[MACE-MPA-0 (machine-learned potential)] Pb2ZrRuO6 in P4mm, at 8 gigapascals: enthalpy relative to the Fm-3m phase = 40.52 meV/atom